* Zr2Al3, (110) film, about 9 Å thick ({210} on the underlying cubic axes), with Sn for the outermost Al: v2-sregTM density of states within about 0.2 eV of the Fermi level 0.747 states/eV per atom
* Hf2RuRh in Fm-3m, (110) surface, 4.6 Å film: DFT-PBEsol (remark: doubtful) density of states within about 0.2 eV of the Fermi level 0.682 states/eV per atom
* Sc2Ge in P4/nmm, (100) surface, 10.1 Å film: DFT-HSE06 density of states within about 0.2 eV of the Fermi level 0.524 states/eV per atom
* CrCo₃ in P6₃/mmc, #194: DFT-r2SCAN (remark: doubtful) density of states within about 0.2 eV of the Fermi level 0.730 states/eV per atom, spin polarisation near the Fermi level -58.59 %, largest spin moment on one atom 2.595 μB
* HfNbCS in P6̄m2, #187, (112̄0) surface plane, t_film = 6.6 Å: DFT-PBEsol density of states within about 0.2 eV of the Fermi level 0.503 states/eV per atom
* Fe₄Al₃Si in P4/mmm, #123: DFT-PBEsol density of states within about 0.2 eV of the Fermi level 0.954 states/eV per atom, spin polarisation near the Fermi level -49.82 %, shear modulus (Hill average) 122.7 GPa, Young's modulus (Hill average) 307.2 GPa, elastic constant C11 327.3 GPa, elastic constant C12 151.7 GPa
* HfTi4N5 in I4/mmm, (110) surface, 4.3 Å film: DFT-HSE06 (remark: doubtful) density of states within about 0.2 eV of the Fermi level 0.387 states/eV per atom
* TaNbVW, (110)-oriented film, roughly 11 Å in thickness, outermost Nb sites occupied by Hf: HSE12s density of states within about 0.2 eV of the Fermi level 1.077 states/eV per atom
* MnRhCoZn in F4̄3m, #216, (110) surface plane, t_film = 8.2 Å: DFT-HSE06 density of states within about 0.2 eV of the Fermi level 0.303 states/eV per atom, spin polarisation near the Fermi level -36.12 %, largest spin moment on one atom 4.229 μB
* SrPdP in P-6m2, (11-20) surface, 6.1 Å film: BLYP density of states within about 0.2 eV of the Fermi level 0.993 states/eV per atom
* ZrRh₃Zn₂ in P3̄m1, #164, (101̄0) surface plane, t_film = 11.3 Å: DFT-HSE06 density of states within about 0.2 eV of the Fermi level 0.302 states/eV per atom
* YbRu2Ge2 in I4/mmm: r2SCAN+SOC (remark: doubtful: the average over energy may be far from the value at the Fermi level itself, and can even change the other way) density of states within about 0.2 eV of the Fermi level 2.933 states/eV per atom
* Pt₃Pd in P6₃/mmc, #194, (0001) surface plane, t_film = 4.6 Å: HISS density of states within about 0.2 eV of the Fermi level 0.655 states/eV per atom
* Ni₂InSn₂ in Pmmn, #59: DFT-HSE06 (remark: doubtful) density of states within about 0.2 eV of the Fermi level 0.247 states/eV per atom
* TaPd8 in I4/mmm: DFT-PBEsol density of states within about 0.2 eV of the Fermi level 0.788 states/eV per atom, shear modulus (Hill average) 76.28 GPa, Young's modulus (Hill average) 204.7 GPa, elastic constant C11 343.9 GPa, elastic constant C12 119.8 GPa, elastic constant C13 185.1 GPa
* ZrTiPdIn in P4mm, #99, (110) surface plane, t_film = 10.6 Å: HSEsol density of states within about 0.2 eV of the Fermi level 0.561 states/eV per atom
* Fe5Al4Si in P4/mmm: DFT-HSE06 density of states within about 0.2 eV of the Fermi level 0.139 states/eV per atom, spin polarisation near the Fermi level -9.99 %, largest spin moment on one atom 1.306 μB
* MoNi₂Zn in P4/mmm, #123, (110) surface plane, t_film = 9.3 Å: DFT-r2SCAN density of states within about 0.2 eV of the Fermi level 0.732 states/eV per atom
* TiTa2Ru4Al in R-3m: r2SCAN+SOC density of states within about 0.2 eV of the Fermi level 0.423 states/eV per atom
* NbAsSe5 in P21/m, sheet, 2 layers: v2-sregTM (remark: doubtful) density of states within about 0.2 eV of the Fermi level 0.348 states/eV per atom
* L12 TaRh₃, (111) surface plane, t_film = 11.1 Å: DFT-r2SCAN density of states within about 0.2 eV of the Fermi level 0.792 states/eV per atom
* SrIrCuZn in R3m, #160, (112̄0) surface plane, t_film = 8.6 Å: mBEEF density of states within about 0.2 eV of the Fermi level 0.466 states/eV per atom
* Ca₂Pd₂Bi in C2/c, #15, (010) surface plane, t_film = 8.5 Å: DFT-HSE06 density of states within about 0.2 eV of the Fermi level 0.260 states/eV per atom
* TaNb₄Ge₃ in I4/mcm, #140, (101) surface plane, t_film = 9.1 Å: DFT-PBEsol density of states within about 0.2 eV of the Fermi level 0.633 states/eV per atom
* Co (cobalt) in P6/mmm, #191: PBEsol+SOC density of states within about 0.2 eV of the Fermi level 0.740 states/eV per atom, largest spin moment on one atom 1.639 μB, largest orbital moment on one atom, in size 0.057 μB [experiment: Co (phase not stated): ordered moment = 1.71 μB (for Co, net of 3d and 4s parts, neutron diffraction)]
* ZnGa4Al5 in P2/m, (110) surface, 6.1 Å film: DFT-PBEsol (remark: doubtful) density of states within about 0.2 eV of the Fermi level 0.413 states/eV per atom
* Mn₃Ni₂ in P4/mmm, #123, (110) surface plane, t_film = 7.8 Å: DFT-HSE06 density of states within about 0.2 eV of the Fermi level 0.280 states/eV per atom, largest spin moment on one atom 4.424 μB
* IrPt₄Pd₃ in I4/mmm, #139, (100) surface plane, t_film = 5.8 Å: DFT-r2SCAN (remark: doubtful) density of states within about 0.2 eV of the Fermi level 1.742 states/eV per atom
* α-molybdenum diboride, (112̄0) surface plane, t_film = 4.5 Å: optB86b-vdW density of states within about 0.2 eV of the Fermi level 0.583 states/eV per atom
* SrLa7 in Immm: DFT-r2SCAN density of states within about 0.2 eV of the Fermi level 1.551 states/eV per atom
* BaMgAu₂ in R3̄m, #166, (112̄0) surface plane, t_film = 14.1 Å: DFT-r2SCAN density of states within about 0.2 eV of the Fermi level 0.513 states/eV per atom
* Mg₅Zn₄Al₄ in I4/m, #87, (101) surface plane, t_film = 3.8 Å: DFT-PBEsol (remark: doubtful) density of states within about 0.2 eV of the Fermi level 0.551 states/eV per atom